* Mn2AlO6, (10-10) film, about 8 Å thick (on the ordered crystal's own axes), with Fe for the outermost Mn: DFT-HSE06 maximum site-projected spin moment 2.630 μB
* hexagonal Ni2SnSb (P-6m2), (11-20) facet, 5.9 Å thick film: MACE-MPA-0 (machine-learned potential) E_surf 1.1 J/m^2
* Nb2Ir9Rh (P4/mmm), neutral Ir vacancy (site 4 of 4), 48-atom cell: optPBE-vdW average DOS within approximately ±0.4 eV of the Fermi level 0.830 states/eV per atom
* W5Ge4Si6 (I4mm), Mo substituting for W (next to 4 Ge and 6 Si), 20% Mo: SCAN average DOS within approximately ±0.4 eV of the Fermi level 0.142 states/eV per atom
* tetragonal YTi2Ir2 (I4/mmm): DFT-PBEsol elastic constant C33 234.8 GPa, elastic constant C44 34.92 GPa, polycrystalline Poisson's ratio ν (Hill average) 0.390, longitudinal sound velocity v_l (polycrystalline) 4.548 km s⁻¹, transverse sound velocity v_t of the polycrystalline aggregate 1.931 km s⁻¹, Debye temperature from elastic constants 244.6 K
* orthorhombic MgSc3Pt2 (Pmc2_1), neutral antisite Pt on the Mg sublattice, supercell size: 24 atoms, reference: pure elements: PET-OMAD-S (machine-learned potential) defect formation enthalpy ΔH_f -0.6 eV
* monoclinic Ca2MoO5 (C2), (100) facet, 4.3 Å thick film: DFT-r2SCAN ionization potential 5.1 eV
* orthorhombic MgHgS2 (Pmc2_1), (110) facet, 10.6 Å thick film: HSEsol calculated band gap E_g 2.5 eV
* rhombohedral Co3Sn4 (R-3m), (10-11) facet, 10.3 Å thick film: PET-OMat-S (machine-learned potential) E_surf 0.9 J/m^2
* orthorhombic Nb6Ta3Mo2Ti (Immm): MACE-MPA-0 (machine-learned potential) formation energy from the elements 0.0 eV atom⁻¹
* tetragonal NdBi2O4I (P4/mmm): PBEsol+SOC average DOS within approximately ±0.4 eV of the Fermi level 0.618 states/eV per atom, maximum site-projected spin moment 2.756 μB, largest single-atom μ_orb (magnitude) 1.835 μB
* SnGe4Se2Te3 (R3m): HSE12 calculated band gap E_g 0.4 eV